First-principles data

## hydroxylated β-Ga2O3(010), with 5.8 terminal OH and 5.8 bridging OH per nm², C atom (in C4H13N2OSn; bonded to 3 H and N; one of 4 alike) of the adsorbed product of the step O-Sn(NMe2)3* + H2O → O-Sn(NMe2)2(OH)* + HNMe2 (earlier: Sn(NMe2)4 binds at O-H and loses NMe2 as HNMe2), coverage 0.73 per nm²
PBEsol ΔSCF on r2SCAN+rVV10 geometries results
remark: not checked against measurements; the product may have lower forms
C 1s core-level shift relative to C bonded to 3 H and N in gas-phase Sn(NMe2)4: -0.17 eV

## amorphous In-Zn-O with In:Zn = 1:2, O atom (neighbours Zn at 1.97 Å (which has 5 O), Zn at 2.03 Å (4 O), Zn at 2.04 Å (4 O), Zn at 2.06 Å (4 O), Zn at 2.50 Å (5 O); 2.85 Å from the defect) at an O vacancy holding one H (charge -1; as H on metal; the missing O was bonded to 4 Zn; nearest metals Zn at 1.7 Å, Zn at 1.8 Å, Zn at 2.3 Å, Zn at 3.2 Å and Zn at 3.4 Å)
r2SCAN meta-GGA results
remark: such values missed their lab check; a learned potential made the glass; it may ionize in a larger cell; metals trap two of the electrons, and in HSE06 such forms are almost never as stable as charge +1; includes a lasting rearrangement of the glass
¹⁷O quadrupolar coupling constant C_Q: -2.23 MHz
asymmetry η_Q of the quadrupole coupling tensor: 0.28

## hexagonal GeO₂, substitutional fluorine on the oxygen site adjacent to substitutional hafnium on the germanium site (FO–HfGe), charge 0, spin 1/2, about C1 symmetry, nucleus: Ge with 3 O at 1.75 to 1.77 Å, with the most spin
r2SCAN on HSE06 geometries results
remark: this charge is never the stable one; the sign means little, as η is near 1
⁷³Ge quadrupolar coupling constant: 15.7 MHz

## pristine TiN(100), C atom (in C4H12HfN2; bonded to 3 H and N; C-N 1.44 Å) of the adsorbed product of the step Hf(NMe2)3* → Hf(NMe2)2* + NMe2* (earlier: Hf(NMe2)4 dissociates at its bond to NMe2), adsorption density 0.86 nm⁻²
PBEsol ΔSCF on r2SCAN+rVV10 geometries results
remark: its lab check passed, but had no case like this; the program warned about the relaxation's electronic state; the product may have lower forms; the hole is probably overscreened in this small cell
C 1s binding energy (referenced to the Fermi level, calibrated to one measured line): 286.25 eV

## Ta(CH₃)₃Cl₂* + H* → Ta(CH₃)₂Cl₂* + CH₄* on Al₃Ta(110) (Al termination, precovered with 17.2 H per nm²), surface cell area 1.4 nm²
RPBE//rev-vdW-DF2 results
remark: the barrier may be too high, as the path starts above the reactants' lowest state; the surface itself rearranges; the layer rearranges into a higher form than its reference, and a lower one may exist; the search may have missed a lower arrangement of the layer; may include a further rebuilding of the surface; the clean surface was searched harder than the layer; it binds differently on the clean surface
change in apparent activation energy relative to the clean surface, both measured from the gas phase: 1.67 eV

## H-terminated Si(110) (apart from the reaction site), band of the Si-Cl stretch of Cl bonded to Si (2 modes per cell) at the reacting site after the step SiH2Cl2(g) → SiH2Cl* + Cl* (at two bonded surface atoms (bare Si and bare Ge)), cell area 1.3 nm²
DFT (PBEsol) results
remark: the product may have lower forms
d_avg of the bonds involved in the stretching mode: 2.077 angstrom

## bare rutile TiO₂(110), ordered monolayer of the sulfonic acid C12H26O3S (R-SO3H → RSO3* + H*, R = dodecyl, H* on a surface anion), coverage 2.61 molecules nm⁻², 1 per surface cell
rev-vdW-DF2 results
remark: this kind of calculation missed its lab check; sensitive to the slab's thickness; such changes were mostly too negative
work function shift ΔΦ on coating (vacuum-level step, excluding band bending): -0.69 eV

## alpha-Al₂O₃ [#167], substitutional germanium on the aluminum site adjacent to substitutional lanthanum on the aluminum site (GeAl–LaAl), charge +2, spin 1/2, about C1 symmetry, nucleus: Ge with 6 O at 1.87 to 1.94 Å, part of the defect, 5.34 Å from the atom with the most spin
r2SCAN on HSE06 geometries results
⁷³Ge quadrupolar coupling constant: -4.27 MHz
net unpaired spin inside the atomic Voronoi polyhedron: 0.000 electrons

## Ge₄Se₃S [#2], interstitial sodium (Naᵢ), atomically ordered alloy
r2SCAN+rVV10 with HSE06 band edges results
remark: the carriers may be the host's own; a lower state may be missing; a further charge may be stable
sole stable charge state: 1 e

## gas-phase formation of Al(CH₃O)₃ and CH₄ from Al(CH₃O)₂(CH₃) and CH₃OH by protonolysis
r2SCAN-D4//ωB97X-D3(BJ) results
ΔH_rxn at 298 K: -130.1 kJ mol⁻¹

## the aqueous cleavage of the Si-C bond of Si(OH)3-CH2F (a cluster model of a low-k film, as made or after a plasma) by water, 3 further explicit waters, in pure water, associative path
r2SCAN-D4/SMD//B3LYP-D4 results
remark: this method missed its lab check
relative Gibbs energy of the pre-reactive complex (25 °C, separated reactants as zero): 4.2 kJ mol⁻¹
Gibbs energy of the addition intermediate at 25 °C measured from the isolated reactants: 71.2 kJ mol⁻¹
Gibbs free energy of TS2 (Si–C bond cleavage with 2 H transfers) relative to the separated reactants at 25 °C: 164.0 kJ mol⁻¹
free energy of the product complex with respect to the isolated reactants at 25 °C: -102.5 kJ mol⁻¹

## reactant complex of the gas-phase reaction Hf(CH3O)3Cp + Si(OH)3(Si(OH)3) → Hf(Si(OH)3)(CH3O)2Cp + Si(OH)3(OCH3), singlet; second reactant: a molecular model of an oxygen vacancy, which is an Si-Si bond; surface modeled: silica
ωB97X-D3(BJ) results
Si–O separation for the bond created by the reaction: 1.70 angstrom
Si-O Mayer bond order (bond formed by the reaction): 0.89